We ran DD-RSH-CAM on P(i) in Al8SbAs7 [F-43m] (chemically ordered alloy) and found that its shortest P–Al separation, defect charge +1 is 2.24 angstrom, its shortest P–As separation, defect charge 0 is 2.25 angstrom and its shortest P–Al separation, defect charge -1 is 2.26 angstrom.